DFT results

- pristine RuAl (110) facet, surface Ru atom (bonded to 6 Al and 4 Ru, and to 2 O and Ru of the adsorbate; 0.1 Å above the adsorbate-free surface's top heavy atom; one of 2 alike) beside intact adsorbed RuO4, adsorbed at an areal density of 1.00/nm²: PBEsol ΔSCF on r²SCAN+rVV10 geometries (remark: its lab check passed, but had no case like this; partly dissociated, with a bond stretched by over 18%; at best metastable, as a reacted form is lower) Ru 3d5/2 relative binding energy (substrate line set to zero) 0.75 eV
- bare amorphous InGaZnO4, Ru atom (bonded to 10 C, and to Zn of the surface) of intact adsorbed Ru(EtCp)2, coverage 0.86 per nm²: HSE06 ΔSCF on r²SCAN+rVV10 geometries (remark: not checked against measurements; one small patch, and a learned potential made the glass; a bond of the surface opens; less sure for a transition metal in a compound) core-level Ru 3d5/2 binding-energy shift (relative to Ru bonded to 10 C in gaseous Ru(EtCp)2) 1.75 eV
- (101) surface of α-cristobalite SiO2 with a single-silanol density of 4.9 nm⁻², Ru atom (in C2HO3Ru; bonded to 2 C and O, and to 2 O of the surface) of the adsorbed product of the step O-Ru(C5H5)(CO)2* + H2O → O-Ru(OH)(CO)2* + CpH (earlier: RuCpEt(CO)2 binds at O-H and loses Et as C2H6), adsorbed at an areal density of 0.61/nm²: HSE06 ΔSCF on r²SCAN+rVV10 geometries (remark: not checked against measurements; the product may have lower forms; less sure for a transition metal in a compound) core-level Ru 3d5/2 binding-energy shift (relative to Ru bonded to 8 C in gaseous RuCpEt(CO)2) 2.40 eV
- adsorbate-free Ru (0001) facet, Ru atom (bonded to 6 C, and to 3 Ru of the surface) of intact adsorbed (2,4-dimethylpentadienyl)(ethylcyclopentadienyl)ruthenium, adsorbed at an areal density of 0.99/nm²: PBEsol ΔSCF on r²SCAN+rVV10 geometries (remark: not checked against measurements; partly dissociated, with a bond stretched by over 18%; less sure for a transition metal in a compound) core-level Ru 3d5/2 binding-energy shift (relative to Ru bonded to 10 C in gaseous Ru(EtCp)(dmpd), after adding the adsorbate-free surface's work function) -0.62 eV
- hydroxylated α-Al2O3(0001) (15.3 bridging OH/nm²), Ru atom (in C5H5Ru; bonded to 5 C, and to 3 O of the surface) of the adsorbed product of the step O-H* + RuCp2 → O-Ru(C5H5)* + CpH, adsorbed at an areal density of 0.73/nm²: HSE06 ΔSCF on r²SCAN+rVV10 geometries (remark: not checked against measurements; the product may have lower forms; less sure for a transition metal in a compound) core-level Ru 3d5/2 binding-energy shift (relative to Ru bonded to 10 C in gaseous RuCp2) -1.19 eV
- adsorbate-free Ir (111) facet, Ru atom (in C5H5Ru; bonded to 5 C, and to 3 Ir of the surface) of the adsorbed product of the step RuCp2 → Ru(C5H5)* + C5H5*, adsorbed at an areal density of 0.98/nm²: PBEsol ΔSCF on r²SCAN+rVV10 geometries (remark: not checked against measurements; the product may have lower forms; less sure for a transition metal in a compound) core-level Ru 3d5/2 binding-energy shift (relative to Ru bonded to 10 C in gaseous RuCp2, after adding the adsorbate-free surface's work function) -0.38 eV
- gaseous dicarbonyl(cyclopentadienyl)(ethyl)ruthenium (RuCpEt(CO)2), Ru atom (bonded to 8 C), free molecule: PBEsol ΔSCF on r²SCAN+rVV10 geometries (remark: its lab check passed, but lacked some of these elements; less sure for a transition metal in a compound) core-level Ru 3d5/2 binding-energy shift (relative to Ru bonded to 10 C in gaseous RuCp2) 1.37 eV